Simulation summary

Task: estimate the B2GP-PLYP-D3(BJ)//ωB97X-D3(BJ) result for the gas-phase dissociative ionization e⁻ + ZrCl4(py) → ZrCl3(py) + Cl⁺ + 2 e⁻ (py: pyridine) (remark: not checked against measurements).
Answer: reaction threshold energy from thermochemistry at 0 K 17.64 eV

Q: What does r2SCAN-D4//ωB97X-D3(BJ) give for the gas-phase dissociative ionization e⁻ + n-C3F7I → n-C3F7⁺ + I + 2 e⁻ (parent molecule: heptafluoro-1-iodopropane)?
A: The reaction threshold energy from thermochemistry at 0 K is 11.26 eV.

Task: estimate the r2SCAN-D4//ωB97X-D3(BJ) result for the gas-phase DEA pathway of SnCl2(C2H4) with SnCl2⁻ as the ionic fragment and C2H4 as the neutral fragment (remark: not checked against measurements).
Answer: reaction threshold energy from thermochemistry at 0 K -1.29 eV

Task: estimate the ωB97M-V//ωB97X-D3(BJ) result for the gas-phase ion-pair dissociation e⁻ + AsH(CF3) → As(CF3)⁺ (rearranged) + H⁻ + e⁻ (remark: not checked against measurements).
Answer: reaction threshold energy from thermochemistry at 0 K 10.74 eV

Task: estimate the PBE0-D3(BJ)//ωB97X-D3(BJ) result for the gas-phase dissociative electron attachment e⁻ + IrH → Ir⁻ + H (remark: not checked against measurements).
Answer: reaction threshold energy from thermochemistry at 0 K 1.55 eV

Q: What does r2SCAN-D4//ωB97X-D3(BJ) give for the gas-phase dissociative ionization e⁻ + SiFClI → SiFI + Cl⁺ + 2 e⁻ (remark: not checked against measurements)?
A: The reaction threshold energy from thermochemistry at 0 K is 16.17 eV.

Task: estimate the ωB97M-V//ωB97X-D3(BJ) result for the gas-phase dissociative electron attachment e⁻ + SiCl3(dmp) → SiCl3 + dmp⁻ (dmp: 3-dimethylaminopropyl) (remark: not checked against measurements).
Answer: reaction threshold energy from thermochemistry at 0 K 4.00 eV

Task: estimate the B2GP-PLYP-D3(BJ)//ωB97X-D3(BJ) result for the gas-phase dissociative ionization e⁻ + GaCl(NMe2) → GaCl⁺ + NMe2 + 2 e⁻ (remark: not checked against measurements).
Answer: reaction threshold energy from thermochemistry at 0 K 10.76 eV